{"formula": "Ru4Cu3O12", "sg": "Im-3, no. 204", "xc": "r2SCAN", "μ0M [T]": 0.41, "degree of spin polarisation at the Fermi energy [%]": -97}
{"formula": "Ga2V3Ta", "sg": "C2/m, no. 12", "xc": "r2SCAN", "interband ε2 at 3 eV": 20, "interband ε2 at 5 eV": 11}
{"formula": "RhFeZrHf", "sg": "F-43m, no. 216", "xc": "r2SCAN", "Hf-5d N(EF) per eV per Hf atom": 0.38, "Zr-4d N(EF) per eV per Zr atom": 0.48, "Fe-3d N(EF) per eV per Fe atom": 0.30, "Rh-4d N(EF) per eV per Rh atom": 0.23}
{"formula": "BiInPd6", "sg": "P4/mmm, no. 123", "xc": "r2SCAN", "ratio of absorption cross-section to particle volume for a small sphere suspended in water at wavelengths of 400 to 700 nm [μm²/μm³]": 12, "ratio of absorption cross-section to particle volume for a small sphere suspended in water at wavelengths of 700 to 1350 nm [μm²/μm³]": 2.9}
{"formula": "Pb13Rh4La3", "sg": "Pm-3n, no. 223", "xc": "r2SCAN", "6s-projected electron count per Pb site in the occupied bands": 1.6, "barycentre of the filled part of the Pb 6s band referenced to the Fermi energy [eV]": -8.69, "6p-projected electron count per Pb site in the occupied bands": 2.4, "barycentre of the filled part of the Pb 6p band referenced to the Fermi energy [eV]": -2.70}
{"formula": "TiPaAlO6", "sg": "P-31c, no. 163", "xc": "r2SCAN", "3d-projected electron count per Ti site in the occupied bands": 1.9, "normalized first moment of the occupied Ti 3d projected density of states about the VBM [eV]": -3.14, "2p-projected electron count per O site in the occupied bands": 4.8, "normalized first moment of the occupied O 2p projected density of states about the VBM [eV]": -2.22}
{"formula": "AlAuBa", "sg": "P4/nmm, no. 129", "xc": "r2SCAN", "5p-projected electron count per Ba site in the occupied bands": 6.0, "barycentre of the filled part of the Ba 5p band referenced to the Fermi energy [eV]": -14.08, "5d-projected electron count per Au site in the occupied bands": 9.6, "barycentre of the filled part of the Au 5d band referenced to the Fermi energy [eV]": -5.11, "3p-projected electron count per Al site in the occupied bands": 2.5, "barycentre of the filled part of the Al 3p band referenced to the Fermi energy [eV]": -3.06}
{"formula": "Nb2MoAl", "sg": "P4/mmm", "xc": "r2SCAN", "compression modulus [GPa]": 182}
{"formula": "strontium metasilicate (SrSiO3)", "sg": "Pna21, no. 33", "xc": "r2SCAN + spin-orbit coupling", "SOC-induced valence-band spin splitting [meV]": 6, "conduction band spin-splitting energy [meV]": 0.00}
{"formula": "Sn3Ir2NiLa3", "sg": "P-62m, no. 189", "xc": "r2SCAN", "interband ε2 at 0.5 eV": 44, "interband ε2 at 0.75 eV": 23, "interband ε2 at 1 eV": 29, "interband ε2 at 1.25 eV": 31, "interband ε2 at 1.5 eV": 28, "interband ε2 at 2 eV": 19}
{"formula": "Sc2Ni3Si", "sg": "R-3m", "xc": "r2SCAN", "remark": "metallic, and in good metals electrons carry most of the heat", "bulk/shear modulus ratio": 1.81, "longitudinal sound velocity [km s⁻¹]": 6.75, "shear sound velocity [km s⁻¹]": 3.81, "average sound speed v_avg [km s⁻¹]": 4.23, "Debye temp. [K]": 528, "theoretical minimum κL [W/mK]": 1.4}
{"formula": "InCu2Sc", "sg": "P63/mmc, no. 194", "xc": "r2SCAN", "mean imaginary dielectric constant ε₂ due to interband transitions at wavelengths of 800 to 2500 nm": 23}
{"formula": "NpCuBr6", "sg": "C2, no. 5", "xc": "r2SCAN+U+rVV10", "E_f [eV per atom]": -1.14}
{"formula": "Al3Au3Mn2", "sg": "P63/mcm, no. 193", "xc": "r2SCAN", "EFG tensor eigenvalue Vzz for Mn [×10²¹ V/m²]": -1.71, "(Vxx − Vyy)/Vzz at the Mn site": 0.00, "absolute value of the nuclear quadrupole coupling constant of manganese [MHz]": 13.6, "Mn NQR frequency ν_NQR (highest line) [MHz]": 4.09, "EFG tensor eigenvalue Vzz for Al [×10²¹ V/m²]": -3.28, "(Vxx − Vyy)/Vzz at the Al site": 0.53}
{"formula": "Zr8C2O", "sg": "C2/m, no. 12", "xc": "r2SCAN", "unscreened plasma frequency [eV]": 2.39, "vF,rms [×10⁵ m/s]": 2.96, "resistivity–mean free path product (ρλ) [×10⁻¹⁶ Ω m²]": 26.9, "lowest plasma frequency ωp [eV]": 1.98, "ħω_p (max) [eV]": 2.69, "product of bulk resistivity and mean free path (ρ0λ) along the optimal axis [×10⁻¹⁶ Ω m²]": 22.7}
{"formula": "zinc indium sulfide (ZnIn2S4)", "sg": "I-42m, no. 121", "xc": "r2SCAN + spin-orbit coupling", "SOC-induced valence-band spin splitting [meV]": 0.00, "conduction band spin-splitting energy [meV]": 0.00}